Formula & Symmetry & Case & Functional & Remark & Result \\
\hline
Cu2ZrP2 & P-3m1 & - & GGA-PBEsol & - & V/N 15 Å³ per atom \\
LaYO2 & R-3m & - & MACE-MPA-0 (machine-learned potential) & without LO-TO splitting & maximum zone-center phonon frequency (no LO-TO splitting) 554 cm⁻¹ \\
MgInGaTe2S2 & P1 & - & GGA-PBEsol & - & incompressibility 31 GPa \\
PbZnS2 & Pmn21 & - & SevenNet-l3i5 (machine-learned potential) & - & incompressibility 27 GPa \\
CaTiAu2Ge & I-4m2 & - & r²SCAN & - & (ρλ)_c 20.47 10⁻¹⁶ Ω m² \\
Zn4SSeTe2 & I-42m & - & DFT-LDA & - & Debye temperature from elastic constants 267.7 K \\
Na4BrF3 & Pm-3m & - & PET-MAD-S 1.6 (machine-learned potential) & doubtful: the cell and its end members may not have kept one structure & energy of mixing ΔE_mix (reference states: NaF and NaBr, both in space group Fm-3m) 226.0 meV per atom \\
La4CuAu2Ge & Pmm2 & - & MACE-MPA-0 (machine-learned potential) & - & enthalpy of formation -0.6 eV atom⁻¹ \\
BaAg2Se2 & I4/mmm & - & PET-OMAD-S (machine-learned potential) & - & V/N 24 Å³ per atom \\
SrAlGa4 & P6/mmm & - & HSE & - & lowest ω_opt(Γ) (< 0 if imaginary) 61.07 cm⁻¹ \\
Si3Ge7 & R3m & (0001) biaxial strain, ε = +2% & r²SCAN+SOC & - & V/N 23 Å³ per atom \\
Rb2NaAuO & P4/mmm & - & GGA-PBEsol & - & incompressibility 22 GPa \\
K2AcLuSe4 & P2/m & - & r²SCAN & - & static k value 12 \\
Ni2Ga2Al & P-3m1 & (0001) biaxial strain, ε = +0.5% & r²SCAN & - & lowest ω_opt(Γ) (< 0 if imaginary) 148.2 cm⁻¹ \\
Ba2Co2OSe2F2 & I4/mmm & - & HSE & - & lowest ω_opt(Γ) (< 0 if imaginary) 65.38 cm⁻¹ \\
CaAu2Al & P63/mmc & - & r²SCAN+SOC & - & V/N 21 Å³ per atom \\
PdNi2ZnCd2 & I4mm & - & r²SCAN & - & enthalpy of formation -0.1 eV atom⁻¹ \\
BaCu2SiSe2Te2 & C2 & - & GGA-PBEsol & doubtful & direction-averaged optical dielectric constant 9.636; n_avg (long-wavelength limit, mean over directions) 3.104 \\
In2S2BrI & Pmm2 & - & r²SCAN0 & - & calculated minimum direct band gap 3.424 eV \\
K2AgSbO4 & I-4 & -2% biaxial strain in the (001) plane & HSE & - & calculated minimum direct band gap 2.574 eV; energy relative to the unstrained structure 1.250 meV per atom; mean in-plane stress (negative in compression) -0.412 GPa \\
Cs2AuScH6 & Cm & - & HSE & - & calculated minimum direct band gap 3.249 eV; directional harmonic mean hole mass ⟨1/mh*⟩⁻¹ 2.502 m0; Voigt–Reuss–Hill shear modulus 4.11 GPa; VRH Young's modulus 11.14 GPa; ν_VRH 0.356; polycrystalline longitudinal sound velocity 2.224 km/s \\
LN-type zinc metatitanate & - & - & rev-vdW-DF2 & - & V/N 10 Å³ per atom \\
SrCa5P3At3 & Cm & pressure: 3 GPa & GGA-PBEsol & - & lowest ω_opt(Γ) (< 0 if imaginary) 57.71 cm⁻¹; direction-averaged optical dielectric constant 6.984; n_avg (long-wavelength limit, mean over directions) 2.643 \\
Ca2BrF3 & Pn-3m & - & r²SCAN+D3(BJ)-ATM & - & enthalpy of formation -3.4 eV atom⁻¹ \\
Zn2PSe4 & I-42m & - & SevenNet-l3i5 (machine-learned potential) & - & C44 16.30 GPa; ν_VRH 0.345; polycrystalline longitudinal sound velocity 3.290 km/s; speed of sound (shear waves, polycrystal) 1.601 km/s; Debye temperature from elastic constants 184.2 K \\
MgPbSSe & C2/m & - & DFT-LDA & - & calculated energy band gap 0.9 eV \\
Al2Se5 & I4/m & - & GGA-PBEsol & - & V/N 24 Å³ per atom \\
YGa3N4 & Pmm2 & - & SevenNet-0 (machine-learned potential) & - & V/N 13 Å³ per atom \\
FeSn4 & I4/mmm & - & PET-OMat-S (machine-learned potential) & - & incompressibility 54 GPa \\
Ag2TeI6 & R-3 & - & HSE06+D3(BJ) & without LO-TO splitting & maximum zone-center phonon frequency (no LO-TO splitting) 160 cm⁻¹ \\
MoCo2 & Cmcm & pressure: 15 GPa & r²SCAN+rVV10+SOC & - & V/N 11 Å³ per atom \\
IrAl5 & Pmmm & - & r²SCAN & - & V/N 15 Å³ per atom \\